Simulation summary

Within r²SCAN, an O atom (bonded to 3 In and 1 Ga; to 2 In and 1 Ga without the defect; 2.95 Å from the defect) at interstitial H (charge -1; as a hydroxyl; nearest metals Ga at 2.5 Å, Ga at 2.5 Å, Ga at 2.5 Å, In at 2.5 Å and Ga at 3.1 Å) in amorphous In-Ga-O with In:Ga = 1:1 (remark: not checked against measurements; a learned potential made the glass; metals trap two of the electrons, and in HSE06 such forms are almost never as stable as charge +1; includes a lasting rearrangement of the glass; without the cell's charged background, about 0.2 eV higher per unit of positive charge; with the core hole its sign may differ) is found to have an initial-state O 1s core-level shift (CLS) from the mean O binding energy in the defect-free film of 0.07 eV and an initial-state O 1s core-level binding energy shift relative to the same atom in the defect-free structure of 0.13 eV.

Within harmonic transition-state theory on r²SCAN+rVV10//rev-vdW-DF2, the elementary step H* + Ru(CH3CH(CH2)CH3)Cl3* → CH3CH(CH3)CH3* + RuCl3* on RuAl(100) (Al termination) (remark: the same calculation in rev-vdW-DF2 missed its lab check on barriers; a lower minimum lies just before the saddle) is found to have a log10 of the forward rate constant in s⁻¹ at 200 °C, per site at unit coverages of 9.4, a log10 of the forward rate constant in s⁻¹ at 300 °C, per site at unit coverages of 10.2 and a log10 of the forward rate constant in s⁻¹ at 400 °C, per site at unit coverages of 10.7.

CH<sub>3</sub>CH(ads) on Si-terminated WSi<sub>2</sub>(112), tetragonal phase was studied in rev-vdW-DF2 (remark: the surface itself rearranges), where its Bader net charge Q<sub>ads</sub> equals -1.15 e, its work function change upon adsorption at one adsorbate per 1.24 nm² equals -0.29 eV and its maximum harmonic vibrational wavenumber of the adsorbate equals 2988 cm⁻¹.

HF<sub>2</sub>⁻-induced splitting of VO(OH)<sub>2</sub>-OVO(OH)<sub>2</sub> (V<sub>2</sub>O<sub>5</sub> model cluster) at its V–O bond under aqueous conditions (3 further explicit waters, etchant at 1 mol/L, an alternative to the lowest path found, a path on which the metal first binds the new group) was studied in r²SCAN-D4/SMD//B3LYP-D4 (remark: this method missed its lab check; the metal has fewer neighbors than in many solids, so may react far more easily than its film; the metal may hold too few waters; ωB97M-V's barriers on metals are below measured ones; forms with a further bridge, which can be much lower, were left out), where its Gibbs energy of activation at 25 °C taken as the largest increase from the reactants or any preceding minimum equals 30.1 kJ/mol.